When an O atom (bonded to 1 In and 3 Zn; 2.89 Å from the defect) at interstitial H (charge -1; as H on metal; nearest metals Zn at 1.6 Å, In at 1.9 Å, Zn at 2.5 Å, Ga at 3.5 Å and Ga at 3.5 Å) in amorphous InGaZnO4 is calculated with r²SCAN (remark: such values missed their lab check; a learned potential made the glass; usually not the lowest form at this charge), the C_Q (e²qQ/h) of ¹⁷O is -2.25 MHz and the η_Q is 0.85.